Sr2AsBr (space group R-3m), on the lattice of Sr2AsCl
functional: GLLB-SC
electron effective mass: 0.46 m0

CuGaClBr3 (space group P1)
functional: GGA-PBEsol
electron effective mass: 0.41 m0